First-principles data

* trigonal ZrHfC2 in P-3m1, No. 164: GGA-PBEsol calculated VBM–CBM gap 0.00 eV
* Hf6NO in P3: OFR2 electronic DOS in a window of about ±0.4 eV centered on the Fermi energy 0.523 states/eV per atom
* rhombohedral Pt2NiCo2 in R3m, No. 160: GGA-PBEsol heat of formation 0.10 eV atom⁻¹
* ε-cobalt in P4132, No. 213, -2.4% biaxial strain in the (001) plane: HISS (remark: doubtful: the cells may be in different spin or electronic states, so their differences needn't come from the stated change) total magnetic moment per atom 1.84 μ_B/atom; vs experiment: unstrained Co (phase not stated): saturation moment per atom = 1.72 μB (saturation, low temperature)